Within r²SCAN, Al diffusion along the fcc Ir Σ3[1-10](112) STGB (remark: this method missed its lab check) is found to have an Em of the substitutional Al–Ir vacancy pair along [1-10] of 1.57 eV, an Em of the substitutional Al–Ir vacancy pair along [11-1] of 1.83 eV and an Em of the Al interstitial/interstitialcy along [1-10] of 1.65 eV.